Simulation summary

- yttrium niobium germanide (YNb2Ge2) (Fmmm): r2SCAN calculated energy band gap 0.0 eV